Calculated properties

At the r2SCAN+rVV10 level, Ta-Hf-Ge-O glass (cation ratio Ta:Hf:Ge = 41:33:26) (remark: a learned potential made the glass) shows a specific heat capacity in the harmonic approximation at 500 K of 0.374 kJ/(kg K) and a specific heat capacity in the harmonic approximation at 600 K of 0.388 kJ/(kg K).